* NiAl(110)/Si-terminated caesium chloride-type RuSi(111) interface: r2SCAN+rVV10 interfacial work of separation 2.78 J m⁻², work of adhesion (capped at twice the metal surface energy) 2.78 J m⁻², angle of contact 67 degrees, interlayer distance at the interface 1.70 Å
* Ni(111)/Zr-terminated orthorhombic perovskite-type SrZrO3(010) interface: r2SCAN+rVV10 (remark: this method failed a lab check: a work of adhesion's change between two substrates) interfacial work of separation 1.53 J m⁻², work of adhesion (capped at twice the metal surface energy) 1.53 J m⁻², angle of contact 112 degrees
* SrBiO3(011) (P2_1/c) on top of BiNbO4(010) (Pnna): r2SCAN+rVV10 interfacial work of separation 1.17 J m⁻², minimum atom–atom distance between film and substrate 2.12 Å, dipole-induced potential shift at the interface -0.58 eV
* Sb2S3(100) (Pnma) on top of ZrCoBi(110) (F-43m): r2SCAN+rVV10 interfacial work of separation 1.69 J m⁻², minimum atom–atom distance between film and substrate 2.23 Å, dipole-induced potential shift at the interface 0.77 eV
* Pmmn Cu3Ge(001) on Fm-3m Pt(110): r2SCAN+rVV10 interfacial work of separation 3.69 J m⁻², minimum atom–atom distance between film and substrate 2.38 Å, contact potential difference Φ(Cu3Ge) − Φ(Pt) -0.76 eV
* ZnSnF6(01-12) (R-3) on top of ZrO2(100) (P4_2/nmc): r2SCAN+rVV10 interfacial work of separation 0.49 J m⁻², minimum atom–atom distance between film and substrate 2.24 Å, dipole-induced potential shift at the interface -0.07 eV
* Ba2MgWO6(110) (Fm-3m) on top of ZnSe(110) (F-43m): r2SCAN+rVV10 interfacial work of separation 0.65 J m⁻², minimum atom–atom distance between film and substrate 1.96 Å, dipole-induced potential shift at the interface -1.15 eV
* Ti2Se(010) (Pnnm) on top of ZrSiO4(100) (I4_1/amd): r2SCAN+rVV10 (remark: this method failed a lab check: work of separation) interfacial work of separation 1.40 J m⁻²